Compound; Space group; Case; Theory; Remark; Result
hexagonal FeAl6Ge2; P-62m; (10-10) surface plane, film 17.5 angstroms in thickness; DFT-PBEsol; -; surface energy γ 0.9 J m⁻²
tetragonal LaScRhSi2; I-4m2; neutral vacant Rh site (Va_Rh), 25-site supercell, all Δμ = 0 relative to the elemental phases; vdW-DF-cx; doubtful: it includes the strain energy of another functional's geometry; formation enthalpy 2.8 eV
hexagonal HfPtAl; P-62m; (10-10) surface plane, film 6.1 angstroms in thickness; MACE-MPA-0 (machine-learned potential); -; surface energy γ 1.9 J m⁻²
Mn2Fe2NiPd2; I4mm; -; DFT (r2SCAN); -; volume per atom 13 A^3/atom